Calculated properties

| compound | space group | case | functional | remark | lowest principal value of the migration dipole tensor, P_saddle − ⟨P_ground⟩ with the ground state averaged over its orientations (positive when it dilates the lattice) [eV] | intermediate principal value of the saddle-point elastic dipole tensor relative to the orientation-averaged ground state (positive = expansive) [eV] | highest principal value of the activation elastic dipole tensor (saddle point minus orientation-averaged ground state, positive for expansion) [eV] |
|---|---|---|---|---|---|---|---|
| cubic Sc₂O₃ | - | Snᵢ migration, path: the lowest for long-range travel, charge +4 | hybrid DFT (HSE06) | a rival form or path lies close; not checked against measurements | 4.7 | 13.0 | 16.4 |
| anatase TiO2 | I41/amd | La migration by the interstitial mechanism, path: the lowest for long-range travel within one plane, charge +3 | DFT (r2SCAN) | a rival form or path lies close; not checked against measurements | -15.9 | -10.4 | 0.4 |
| Ta | Im-3m | Pd migration by the vacancy mechanism, path: the lowest for long-range travel, on Ta's site, paired with a vacancy of Ta | DFT-PBEsol | this method missed its lab check | 0.5 | 3.2 | 3.2 |
| B1 ZrN | - | tin–vacancy pair moving on the zirconium sublattice, path: the lowest for long-range travel | DFT (r2SCAN) | a rival form or path lies close; not checked against measurements | 10.1 | 15.5 | 30.1 |
| hexagonal La₂O₃ | P-3m1 | Brᵢ migration, path: the lowest for long-range travel within one plane, charge -1 | DFT (r2SCAN) | not checked against measurements | -10.1 | -0.6 | 9.8 |
| rhombohedral LaAlO3 | R-3c | Cl migration by the vacancy mechanism, path: the lowest for long-range travel, on O's site, paired with a vacancy of O, charge +3 | hybrid DFT (HSE06) | rough, as the host's stress is far from linear; the pair may not be bound; a rival form or path lies close; an unconfirmed saddle; not checked against measurements | -9.4 | 6.5 | 11.5 |
| alpha-BeO | - | Brᵢ migration, path: the lowest for long-range travel within one plane, charge +1 | hybrid DFT (HSE06) | a rival form or path lies close; not checked against measurements | -7.2 | -0.1 | 4.1 |
| θ-TaN | P-6m2 | As migration by the vacancy mechanism, path: the lowest for long-range travel within one plane, on N's site, paired with a vacancy of N | RPBE | a rival form or path lies close; a doubtful electronic state; not checked against measurements | 0.4 | 2.2 | 10.4 |